the hexagonal ZnCdPF (11-20) surface (P-6m2, no. 187) (6.1 Å slab) was studied in DFT (PBEsol), where its ionization potential equals 5.30 eV.
Within LDA (VWN), the (11-20) surface of SnCdTe2 (R-3m) (8.6 Å film) (remark: doubtful: it includes the strain energy of another functional's geometry) is found to have a surface energy of 0.40 J/m².
A 2D sheet of Ga2In2Se3S was studied in PBEsol+D3 (remark: doubtful), where its electron affinity equals 4.37 eV.
Within DFT (PBEsol), rhombohedral Zn2Cd5SSe6 (R3m, no. 160) is found to have a lattice constant a of 4.175 Å and a lattice constant c of 72.12 Å.